Calculations on LaH3 [Fm-3m] with r²SCAN+rVV10 yield a magnetic moment per atom of 0.0 μB/atom. With r2SCAN, we obtain for ScIr4In4 [P-3m1] a V/N of 18 Å³/atom. With r2SCAN, we obtain for SnGaNaS4 [I-4] a crystal density of 3.14 g/cm^3, an E_hull (compound itself excluded from the hull) of 34 meV per atom and an E_coh of 3.54 eV/atom. In experiments on SnGaNaS4 (cubic), the density is 3.069 g/cm³ (X-ray density). Calculations on Ti on MgSe-capped InP(110) (cap thickness: 3 atomic layers) with PBE yield an electron barrier Φe of 0.540 eV, a log10 of the midgap density of states of 12.18 per eV and cm² and an interfacial separation energy of 1.00 J/m². Calculations on HfSeS [P2/m] with HSE06 yield a theoretical E_gap of 1.5 eV. With r²SCAN+rVV10, we obtain for Ru2NaP2 [I4/mmm] a V/N of 15 Å³/atom. With r2SCAN, we obtain for NbTiYO6 [Cm] a crystal density of 4.65 g/cm^3, an E_hull (compound itself excluded from the hull) of 31 meV per atom and an E_coh of 6.97 eV/atom. Calculations on TaMg5LiO8 [Immm] with r2SCAN yield a crystal density of 4.71 g/cm^3, an E_hull (compound itself excluded from the hull) of 71 meV per atom and an E_coh of 5.62 eV/atom. Calculations on the Te_I defect in LuLi3I6 [C2/m] with r²SCAN+rVV10 yield an emission FWHM at room temperature of 0.47 eV and a Huang–Rhys parameter S of the defect center of 32.1. With r²SCAN+rVV10, we obtain for CsH [Pm-3m] a crystal density of 4.17 g/cm^3, an E_hull (compound itself excluded from the hull) of -80 meV per atom and an E_coh of 1.86 eV/atom. Experimentally, CsH (Fm-3m) has a cohesive energy of 82 kcal/mol (atomization energy per formula unit). Experimentally, CsH (cubic, Fm-3m) has a density of 3.42 g/cm³ (298 K). Calculations on CdInAlTe4 [I-4] with HSE06+D3 yield a V/N of 32 Å³/atom. With DD-RSH-CAM with spin-orbit coupling, we obtain for BiBO3 [P21/c] a theoretical E_gap of 5.0 eV.